compound, symmetry, theory, plasma energy [eV], Fermi-surface rms average of v_F [×10⁵ m/s], bulk resistivity × electron mean free path [×10⁻¹⁶ Ω m²], plasma frequency along the direction where it is lowest [eV], largest principal value of ω_p [eV], product of resistivity and electron mean free path along the most favourable axis [×10⁻¹⁶ Ω m²]
tetragonal Sn6Pd4Y, I-42m, DFT-r2SCAN, 3.97, 5.34, 17.6, 2.94, 4.40, 14.4
triclinic AgNi2Ca8, P-1, DFT-r2SCAN, 2.77, 3.50, 24.1, 2.55, 3.06, 20.7
tetragonal PdCaSrBa2, P4/mmm, DFT-r2SCAN, 2.53, 3.72, 31.7, 2.47, 2.65, 28.3
Ca2IrPt3Al4, P-4m2, DFT-r2SCAN, 4.31, 6.19, 17.3, 3.82, 4.54, 15.0